Simulation summary

Fe2YGe2 [I4/mmm, no. 139] was studied in r²SCAN, where its F_vib including zero-point energy at 50 K equals 33 meV atom⁻¹, its F_vib including zero-point energy at 100 K equals 30 meV atom⁻¹, its F_vib including zero-point energy at 200 K equals 13 meV atom⁻¹, its F_vib including zero-point energy at 298 K equals -15 meV atom⁻¹, its F_vib including zero-point energy at 600 K equals -143 meV atom⁻¹ and its F_vib including zero-point energy at 1000 K equals -371 meV atom⁻¹.